HSE run on diamond cubic silicon (space group No. 227), complex formed by a C substitutional and a S substitutional, charge +1, spin 1/2, about C3v symmetry, nucleus: Si with 4 Si at 2.35 to 2.36 Å, 5.53 Å from the atom with the most spin, mean of 3 alike (remark: sensitive to the k-mesh; rough, as it's sensitive to the k-mesh; the isotropic part lacks core polarization) finished: ²⁹Si HFC Axx (principal value of smallest magnitude) = -6.59 MHz, intermediate-magnitude principal value of the ²⁹Si hyperfine tensor = -7.01 MHz, ²⁹Si A-tensor eigenvalue of greatest magnitude = -12.5 MHz